a-InGaZnO4 model prepared by cooling at 3 K/ps, O atom (bonded to 2 In and 2 Ga; 3.29 Å from the defect) at an O vacancy (charge 0; the missing O was bonded to 1 In, 1 Ga and 1 Zn; nearest metals Ga at 1.5 Å, Zn at 1.8 Å, In at 1.8 Å, In at 3.4 Å and Zn at 3.4 Å) / r²SCAN (remark: such values missed their lab check; a learned potential made the glass; the sign means little, as η is near 1) / C_Q (e²qQ/h) of ¹⁷O: -2.74 MHz / asymmetry ηQ of the quadrupole coupling tensor: 0.94
In-Ga-Zn oxide (amorphous, 1:3:2 metal atomic ratio), O atom (bonded to 2 Ga and 1 Zn at 1.82 to 1.99 Å), quenched structure 4, no defects / LAK on r²SCAN geometries (remark: such values missed their lab check; a learned potential made the glass) / C_Q (e²qQ/h) of ¹⁷O: 4.81 MHz
In-Ga-Zn oxide (amorphous, 1:3:6 metal atomic ratio), O atom (bonded to 1 In, 1 Ga and 2 Zn; 3.05 Å from the defect) at an O vacancy holding one H (charge -1; as H on metal; the missing O was bonded to 1 In and 2 Zn; nearest metals Zn at 1.8 Å, In at 2.1 Å, Zn at 2.8 Å, Zn at 2.8 Å and Zn at 3.0 Å) / r²SCAN (remark: such values missed their lab check; a learned potential made the glass; it may ionize in a larger cell; metals trap two of the electrons, and in HSE06 such forms are almost never as stable as charge +1) / C_Q (e²qQ/h) of ¹⁷O: -2.28 MHz / asymmetry ηQ of the quadrupole coupling tensor: 0.21
In-Ga-Zn oxide (amorphous, 5:1:6 metal atomic ratio), O atom (bonded to 2 In and 2 Zn; 3.59 Å from the defect) at interstitial H (charge +1; as a hydroxyl; nearest metals Zn at 2.4 Å, Zn at 2.6 Å, In at 2.7 Å, In at 2.9 Å and Zn at 3.0 Å) / LAK on r²SCAN geometries (remark: such values missed their lab check; a learned potential made the glass) / C_Q (e²qQ/h) of ¹⁷O: -2.02 MHz
In-Ga-Zn oxide (amorphous, 3:1:1 metal atomic ratio), O atom (bonded to 3 In and 1 Zn; 3.73 Å from the defect) at interstitial H (charge -1; as a hydroxyl; nearest metals In at 2.6 Å, In at 2.6 Å, In at 3.2 Å, Ga at 3.3 Å and Zn at 3.7 Å) / LAK on r²SCAN geometries (remark: such values missed their lab check; a learned potential made the glass; metals trap two of the electrons, and in HSE06 such forms are almost never as stable as charge +1) / C_Q (e²qQ/h) of ¹⁷O: -1.52 MHz
amorphous In-Ga-Zn oxide (In:Ga:Zn = 10:1:1), O atom (bonded to 2 In, 1 Ga and 1 Zn; to 2 In and 1 Ga without the defect; 2.00 Å from the defect) at interstitial H (charge -1; as a hydroxyl; nearest metals Ga at 2.4 Å, In at 2.4 Å, Zn at 2.6 Å, In at 2.8 Å and In at 3.1 Å) / r²SCAN (remark: such values missed their lab check; a learned potential made the glass; metals trap two of the electrons, and in HSE06 such forms are almost never as stable as charge +1; includes a lasting rearrangement of the glass) / C_Q (e²qQ/h) of ¹⁷O: 2.92 MHz / asymmetry ηQ of the quadrupole coupling tensor: 0.71
amorphous In-Zn-O with In:Zn = 1:1, O atom (bonded to 1 In and 3 Zn; 3.29 Å from the defect) at interstitial H (charge +1; as a hydroxyl; nearest metals Zn at 2.2 Å, Zn at 2.3 Å, In at 2.4 Å, Zn at 2.8 Å and In at 2.9 Å) / HSE06 on r²SCAN geometries (remark: such values missed their lab check; a learned potential made the glass) / C_Q (e²qQ/h) of ¹⁷O: -2.34 MHz
amorphous In-Ga-Zn oxide (In:Ga:Zn = 3:1:2), O atom (bonded to 2 In and 1 Ga; 1.75 Å from the defect) at interstitial H (charge +1; as a hydroxyl; nearest metals In at 2.5 Å, Zn at 2.5 Å, Zn at 2.5 Å, Ga at 2.7 Å and Ga at 3.0 Å) / HSE06 on r²SCAN geometries (remark: such values missed their lab check; a learned potential made the glass) / C_Q (e²qQ/h) of ¹⁷O: 3.92 MHz
amorphous Ga-Zn oxide (Ga:Zn = 5:1), O atom (bonded to 3 Ga; 3.00 Å from the defect) at an O vacancy holding one H (charge +1; as H on metal; the missing O was bonded to 3 Ga; nearest metals Ga at 2.0 Å, Ga at 2.4 Å, Ga at 2.5 Å, Ga at 3.1 Å and Zn at 3.5 Å) / r²SCAN (remark: such values missed their lab check; a learned potential made the glass) / C_Q (e²qQ/h) of ¹⁷O: 5.83 MHz / asymmetry ηQ of the quadrupole coupling tensor: 0.40
In-Ga-Zn oxide (amorphous, 4:2:3 metal atomic ratio), O atom (bonded to 3 In; 3.18 Å from the defect) at an O vacancy (charge 0; the missing O was bonded to 3 In and 1 Zn; nearest metals Zn at 1.8 Å, In at 2.1 Å, In at 2.6 Å, In at 2.7 Å and Ga at 3.1 Å) / LAK on r²SCAN geometries (remark: such values missed their lab check; a learned potential made the glass) / C_Q (e²qQ/h) of ¹⁷O: 4.83 MHz
In-Ga-Zn oxide (amorphous, 4:1:1 metal atomic ratio), O atom (neighbours Zn at 1.88 Å (which has 4 O), Zn at 1.95 Å (5 O), In at 2.10 Å (5 O); 2.62 Å from the defect) at interstitial H (charge -1; as H on metal; nearest metals In at 1.8 Å, In at 2.5 Å, In at 2.9 Å, Zn at 3.3 Å and Zn at 3.5 Å) / r²SCAN (remark: such values missed their lab check; a learned potential made the glass; usually not the lowest form at this charge; includes a lasting rearrangement of the glass) / C_Q (e²qQ/h) of ¹⁷O: 4.52 MHz / asymmetry ηQ of the quadrupole coupling tensor: 0.42
In-Ga-Zn oxide (amorphous, 1:1:4 metal atomic ratio), O atom (of a hydroxyl; neighbours Ga at 1.92 Å (which has 4 O), Zn at 2.09 Å (4 O), Zn at 2.14 Å (4 O); H at 1.004 Å; 1.0 Å from the defect) at interstitial H (charge +1; as a hydroxyl; nearest metals Ga at 2.5 Å, Zn at 2.5 Å, Zn at 2.5 Å, Zn at 2.6 Å and Zn at 2.9 Å) / LAK on r²SCAN geometries (remark: such values missed their lab check; a learned potential made the glass) / C_Q (e²qQ/h) of ¹⁷O: -4.68 MHz / asymmetry ηQ of the quadrupole coupling tensor: 0.27
In-Ga-Zn oxide (amorphous, 2:1:3 metal atomic ratio), O atom (bonded to 1 In and 3 Zn at 1.92 to 2.27 Å), quenched structure 1, no defects / LAK on r²SCAN geometries (remark: such values missed their lab check; a learned potential made the glass) / C_Q (e²qQ/h) of ¹⁷O: -1.51 MHz
Ga2O3 with an amorphous structure, O atom (bonded to 3 Ga; 1.69 Å from the defect) at interstitial H (charge +1; as a hydroxyl; nearest metals Ga at 2.4 Å, Ga at 2.5 Å, Ga at 2.6 Å, Ga at 2.7 Å and Ga at 3.2 Å) / LAK on r²SCAN geometries (remark: such values missed their lab check; a learned potential made the glass) / C_Q (e²qQ/h) of ¹⁷O: 4.50 MHz
amorphous In-Ga oxide (In:Ga = 2:1), O atom (bonded to 1 In and 3 Ga at 1.95 to 2.27 Å), defect-free, quenched sample 2 / r²SCAN with semicore states (remark: such values missed their lab check; a learned potential made the glass) / C_Q (e²qQ/h) of ¹⁷O: -2.46 MHz
amorphous In2O3, O atom (bonded to 4 In; 3.40 Å from the defect) at an O vacancy (charge 0; the missing O was bonded to 3 In; nearest metals In at 1.8 Å, In at 1.8 Å, In at 2.5 Å, In at 3.4 Å and In at 3.7 Å) / r²SCAN (remark: such values missed their lab check; a learned potential made the glass) / C_Q (e²qQ/h) of ¹⁷O: 3.22 MHz / asymmetry ηQ of the quadrupole coupling tensor: 0.22